Computed values

Task: estimate the vdW-DF-C09 result for C₁₂Cl₈N₄S₂ (C2/m) (pressure: 1 GPa) (remark: doubtful: it relaxed to a cell whose proportions differ from the given one's by over 8%).
Answer: volume 14.9 Å3/atom

Q: What does DFT-HSE06 give for Ca₄Zn₂N₂BiSb (P4/mmm) ([001], [110] shear strain component = +4.5%)?
A: The density of states within about 0.2 eV of the Fermi energy is 0.066 states/eV per atom.